Crystal & Symmetry & Theory & Result \\
\hline
O$_7$P$_2$Pd$_2$ & C2/c & r2SCAN meta-GGA & d$_{NN}$(P–O) 1.50 Å; d$_{NN}$(Pd–O) 2.00 Å \\
LiO$_{12}$SbTe$_3$ & P2 & r2SCAN meta-GGA & m*$_h$,b 1.6 mₑ; hole mass m$_h$ at 10 degrees from [10−1] 4.5 mₑ; hole mass m$_h$ at 6 degrees from [101] 15 mₑ \\